{"compound": "ordered Si0.5Ge0.5", "space_group": "Imm2, no. 44", "system": "-1% (001) biaxial strain", "method": "PBE", "energy relative to the unstrained cell [meV/atom]": 2.109, "mean in-plane stress, positive in tension [GPa]": -1.446}
{"compound": "pyrite-type PtP2", "space_group": "Pa-3", "system": "+1.5% biaxial strain in the (001) plane", "method": "r2SCAN", "energy relative to the unstrained cell [meV/atom]": 10.06, "mean in-plane stress, positive in tension [GPa]": 6.767}
{"compound": "ordered NiGe0.5Si0.5", "space_group": "P2_1, no. 4", "system": "(001) plane strained biaxially by +2.4%, remaining dimensions unchanged", "method": "MACE-MPA-0 (machine-learned potential)", "energy relative to the unstrained cell [meV/atom]": 13.32, "mean in-plane stress, positive in tension [GPa]": 6.766}
{"compound": "WSe2", "system": "free-standing 2D crystal, uniaxial ΔL/L_0 = +1.5% along the in-plane direction orthogonal to a shortest lattice vector", "method": "GFN1-xTB (tight binding)", "energy relative to the unstrained cell [meV/atom]": 2.823, "uniaxial stress, positive in tension [N/m]": 1.854}
{"compound": "C2Si", "space_group": "P3m1, no. 156", "system": "(0001) plane strained biaxially by -3.6%, remaining dimensions unchanged", "method": "PBE", "energy relative to the unstrained cell [meV/atom]": 48.84, "mean in-plane stress, positive in tension [GPa]": -25.95}
{"compound": "ordered Mg0.2Hg0.8Te", "space_group": "I-4m2, no. 119", "system": "shear strain of +1.5% between the [110] and [001] directions", "method": "PET-MAD-S 1.6 (machine-learned potential)", "energy relative to the unstrained cell [meV/atom]": 0.369, "shear stress [GPa]": 0.240}
{"compound": "In2GaAs3", "space_group": "I-4m2, no. 119", "system": "+2.4% (001) biaxial strain", "method": "PBE+D3(BJ)", "energy relative to the unstrained cell [meV/atom]": 6.797, "mean in-plane stress, positive in tension [GPa]": 1.743}
{"compound": "LaScTa2O8", "space_group": "Cm, no. 8", "system": "(001) plane strained biaxially by +2%, remaining dimensions unchanged", "method": "MACE-MPA-0 (machine-learned potential)", "energy relative to the unstrained cell [meV/atom]": 8.699, "mean in-plane stress, positive in tension [GPa]": 4.873}